formula & space group & system & theory & remark & result \\
\hline
4H-SiC & P63mc & P on C's site next to a vacancy of C, on the hexagonal site of C and the hexagonal site of C, net spin 1 μB at charge 0 and 0 μB at charge -1 & DD-r2SCAN & one charge is never the lowest (negative U); such values missed their lab check & full width at half maximum of the emission band at 0 K for electron capture at charge 0 0.35 eV \\
rhombohedral AlF$_3$ & - & point defect C$_{\mathrm{F}}$ & r2SCAN with HSE06 band edges & an unsure finite-size correction; the host's gap may be too narrow & trap level E$_t$ − E$_v$ (5+/3+) 2.53 eV; trap depth E$_c$ − E$_t$ (5+/3+) 7.98 eV \\
fluorinated ($\bar{1}$11) facet of m-HfO$_2$ (θ_F = 18.3 nm⁻²) & - & surface Hf atom (bonded to 4 O and 4 F; 2.4 Å below the adsorbate-free surface's top heavy atom; one of 3 alike) beside intact adsorbed Sn(NMe2)4, adsorbate coverage of 0.76 per nm² & PBEsol ΔSCF on r2SCAN+rVV10 geometries & its lab check passed, but had no case like this; the surface is metastable, as it has a lower form; a bond of the surface opens; less sure for a transition metal in a compound & Hf 4f7/2 binding energy shift relative to the substrate peak 0.77 eV \\
reaction W((CH3)3CN)2(N(CH3)2)2(g) + 2 AlH3(N(CH3)3)(g) → W(s) + 2 AlH3(g) + 6 CH3NCH2(g) + 3 C2H6(g) & - & - & ωB97M(2) with measured sublimation enthalpies & the same calculation in ωB97M-V missed its lab check & ΔH$_{rxn}$(298 K) 8.24 eV \\
amorphous In-Ga-Zn oxide (In:Ga:Zn = 3:1:1) & - & O atom (bonded to 3 In and 1 Zn; 2.63 Å from the defect) at an O vacancy holding two H (charge +2; as one H on metal and a hydroxyl; the missing O was bonded to 3 In and 1 Zn; nearest metals In at 2.1 Å, In at 2.2 Å, Zn at 2.7 Å, In at 2.7 Å and Zn at 2.9 Å) & r²SCAN & such values missed their lab check; a learned potential made the glass & C_Q(¹⁷O) 0.88 MHz; EFG asymmetry parameter η 0.83 \\
amorphous Al$_2$O$_3$ sandwiched between TiN(001) electrodes & - & Ti atom (bonded to 6 N at 2.01 to 2.26 Å; bonded to the added N; in the electrode's outer plane) at N on O's site (2.1 Å into the amorphous Al2O3 from the electrode's outer plane) in a stack & r²SCAN & one small model of the interface; the stack has a lower, rebuilt form & ground-state Bader charge of Ti 1.95 e \\
Mo(CH$_2$CHCHCH$_2$)$_2$ + HI → MoH(CH$_2$CHCHCH$_2$)$_2$I (gas phase, oxidative addition) & - & - & ωB97M-V//ωB97X-D3(BJ) & this method missed its lab check on activation energies & ΔH‡(298 K) relative to separated reactants on the triplet surface -11.7 kJ mol⁻¹ \\
gas-phase dissociation WO2(NEt2)2⁻ → WO2(NEt2)⁻ + NEt2 & - & - & ωB97M-V//ωB97X-D3(BJ) & not checked against measurements & dissociation energy at 0 K 2.66 eV \\
O_i near the SiO$_2$/Si(001) interface, biaxially stretched by 1.5% & - & 8.3 Å into the Si from interface 1, bonded to 2 Si at charge 0 & r²SCAN & one site in one model; shallow levels aren't counted & charge state stable for all Fermi levels in the Si band gap 0.00 e \\
B1 MgO & - & point defect Hg$_{\mathrm{Mg}}$, net spin moment: 1 μB for charge +1, 0 μB for charge 0 & HISS & such values missed their lab check & vertical emission energy for radiative electron capture at charge state +1 5.09 eV; vertical electron photoionization energy of the defect in charge state 0 7.49 eV; vertical emission energy for radiative capture of a hole by the defect in charge state 0 0.32 eV; vertical optical ionization energy, hole to the valence band, initial charge state +1 2.72 eV \\
the second transition state in the aqueous cleavage of the Si-C bond of SiF3-C(SiH3)3 (a cluster model of SiC or SiCO) by F⁻ & - & 3 further explicit waters, etchant at 1 mol/L, associative path; at this point: Si-O forms & B3LYP-D4/C-PCM & - & Si–C distance to the leaving group 1.887 angstrom; imaginary-mode frequency ν$_i$ (magnitude) 58 1/cm; Si-O distance (forming bond) 2.960 angstrom; angle between the forming bond and the leaving-group bond 178 degrees \\
HfB2 & P6/mmm & Ni migration by the interstitial mechanism & optB86b-vdW on r2SCAN geometries & not checked against measurements; may not be converged with the cell's size & highest saddle-point energy along the Ni diffusion path relative to bulk Ni 7.95 eV \\
Hf–O bond cleavage by F⁻ in the hafnium silicate cluster model Hf(OSiH$_3$)$_2$(OH)-OSiH$_3$ in aqueous solution & - & 1 M etchant, 3 more waters treated explicitly, bond from the metal to the incoming group forms first & ωB97M-V/C-PCM//B3LYP-D4 & this method missed its lab check; includes the metal's uptake of water; the metal may hold too few waters; forms with a further bridge, which can be much lower, were left out & Gibbs energy change ΔG for forming the prereaction complex from the separated reactants at 25 °C -70.1 kJ mol⁻¹; ΔG‡(TS1) vs. separated reactants (Hf–F formation, 25 °C) -34.1 kJ mol⁻¹; ΔG for forming the first intermediate, with the bond unbroken and a new non-water ligand on the metal, from the separate reactants at 25 °C -108.2 kJ mol⁻¹; Gibbs free energy change from the isolated reactants to the second transition state (involving 2 H transfers) at 25 °C -62.8 kJ mol⁻¹; Gibbs free energy of the second intermediate (bond intact, new non-water ligand on the metal) relative to the separated reactants at 25 °C -75.8 kJ mol⁻¹; TS3 free energy vs. free reactants (Hf-O bond rupture, 25 °C) -31.6 kJ mol⁻¹ \\
In-Ga-Zn oxide (amorphous, 2:1:3 metal atomic ratio) & - & Zn atom (with a share of the trapped electrons; neighbours O at 2.01, 2.01 and 2.12 Å; nearest metal Zn at 2.42 Å; 4.44 Å from the defect) at interstitial H (charge -1; as a hydroxyl; nearest metals Zn at 2.5 Å, Ga at 2.7 Å, Zn at 2.7 Å, In at 2.9 Å and In at 2.9 Å) & r²SCAN & such values missed their lab check; a learned potential made the glass; it may ionize in a larger cell; metals trap two of the electrons, and in HSE06 such forms are almost never as stable as charge +1; includes a lasting rearrangement of the glass & C_Q (e²qQ/h) of ⁶⁷Zn 25.9 MHz; EFG asymmetry parameter η 0.42 \\
hydroxylated α-cristobalite SiO$_2$(101) (single silanols, 4.9 OH/nm²) & - & band of the bend of OH bonded to Si (mixed with the Si-O stretch of OH bonded to Si; bend of OH bonded to B; the highest in wavenumber of 3 such; 2 modes per cell) at the reacting site before the step B-O-H* + HfCl4 → B-O-HfCl3* + HCl (earlier: BCl3 binds at O-H and loses Cl as HCl, then H2O replaces the grafted group's Cl with OH, releasing HCl (twice)), A$_{cell}$ = 1.6 nm² & r2SCAN+rVV10 & not checked against measurements & surface-normal component of the infrared intensity per cell 32 km/mol \\
the gas-phase protolysis Ti(N(CH3)2)3Cp + HI → Ti(N(CH3)2)2CpI + HN(CH3)2 & - & - & PBE0-D3(BJ)//ωB97X-D3(BJ) & the same calculation in ωB97M-V missed its lab check on activation energies & singlet TS enthalpy at 298 K with respect to the isolated reactants (step 2 of 2) -99.5 kJ mol⁻¹ \\